At the DFT-r2SCAN level, an ordered alloy with Li on 1 of 16 W sites in tungsten (space group Im-3m) (neutral W₁₅Li supercell, space group Pm-3m) (remark: good to about 1 Å³) shows a ΔV per Li atom vs. the undoped host of -3.0 Å³.